compound & case & functional & remark & magnetic moment of Be at its equilibrium site [Bohr magnetons] & d_NN of Be at its relaxed site [Å] \\
\hline
an extra Be atom in amorphous Ru80P20 & relaxed from the largest voids, mean over sites & r2SCAN & a learned potential made the glass & 0 & 2.27 \\